Computed values

Si2N2O (Cmc2_1, orthorhombic), V_{Si}–V_{N}, charge 0, spin 1/2, about C1 symmetry, nucleus: Si with 1 O at 1.63 Å and 3 N at 1.72 to 1.73 Å, 1.72 Å from the atom with the most spin, mean of 2 alike
functional: PBEsol on HSE06 geometries
Voronoi atomic spin population ρ: 0.005 electrons